Calculated properties

Crystal	Symmetry	Case	Theory	Remark	Result
lead tin telluride PbSn₃Te₄	Pm3̄m, cubic	(110) slab	RPBE	-	adsorption energy of H by RPBE 1.18 eV
BiSc₃B₄O₁₂	R32, rhombohedral	(112̄3) slab	r2SCAN meta-GGA	-	surface energy 1.06 J/m2
Ca7AgNb8F48	P-1	-	HSE06 hybrid DFT	-	calculated band gap 0.00 eV
Ca3Pd2	R-3	interstitial H	r²SCAN+rVV10	-	binding energy of one added H atom 0.73 eV; volume that one added H atom takes up -7.7 Å³; change of the cell's net moment with one H atom added 0.00 μB
GaTi3N2	P63/mmc	-	OFR2	-	formation energy -1.52 eV/atom
spinel LiTi2O4	Fd-3m	double counting: following, kelvin: 600	r²SCAN+DMFT at 600 K	-	magnetic ions' share of the states at the poorer edge of the gap by DMFT, taken as 0 if there is no gap or a wide band sets it 0.00 %
cesium tin arsenide Cs₂SnAs₂	Ibam, orthorhombic	H interstitial (Hᵢ)	the study of a defect in DD-RSH-CAM (on r²SCAN+rVV10's structures)	-	defect's acceptor level by DD-RSH-CAM, above the valence-band top 1.59 eV; defect's deepest level by DD-RSH-CAM, from the nearer band edge 0.55 eV; interstitial hydrogen's donor level below the conduction-band bottom, by DD-RSH-CAM 0.55 eV
beryllium palladium selenide Be₂₆PdSe₂₇	F4̄3m, cubic	-	r2SCAN meta-GGA	-	volume 17.5 Å³/atom
Zr3CBi	Cmcm	-	r²SCAN+rVV10	-	volume 19.3 Å³/atom
Hf2CoAl3	R-3m	-	r2SCAN meta-GGA	-	largest atomic moment 1.37 μB; magnetisation 0.00 T; size of the spin polarisation at Fermi level 0.00 %; lead of parallel spins over the best other order -43 meV per magnetic atom
bismuth gallium nitride BiGa₁₅N₁₆	Im3̄m, cubic	(110) slab	r2SCAN meta-GGA	-	surface energy 0.70 J/m2
sodium palladium boride NaPd₃B	Pm3̄m, cubic	(100) slab	r2SCAN meta-GGA	on the NaPd side of (100), nearest to Pd	barrier to splitting adsorbed H2S in r2SCAN 0.15 eV; transition-state energy for splitting H2S in r2SCAN -0.492 eV